Simulation summary

| Formula | System | Functional | Remark | Adsorption energy prior to reaction, negative for binding [eV] | Reaction energy with both reactants and products at infinite separation [eV] | Reaction energy ΔE, separated reactants → adsorbed products (before desorption) [eV] | Energy needed to release the adsorbed product into the gas phase [eV] |
|---|---|---|---|---|---|---|---|
| H-terminated Si(001)-(2×1) under −1.5% biaxial strain | reaction SiH4(g) + H* → SiH3* + H2(g) (exchange with a surface group; the molecule's Si atom gives one of its own H atoms to the leaving group, and takes the surface's) at a surface Si atom, A = 2.29 nm² per surface cell | rev-vdW-DF2//r2SCAN+rVV10 | not checked against measurements | -0.19 | -0.21 | -0.24 | 0.03 |